Computed values

According to r2SCAN+rVV10, Bi6CaY5 (C2/m, monoclinic) has an unscreened plasma frequency of 2.73 eV, a root-mean-square Fermi velocity of 6.58 ×10⁵ m/s, a resistivity–mean free path product (ρλ) of 45.2 ×10⁻¹⁶ Ω m², a lowest free-carrier plasma energy of 2.72 eV, a maximum Drude plasma frequency of 2.73 eV and a ρλ product along the best axis of 45.1 ×10⁻¹⁶ Ω m².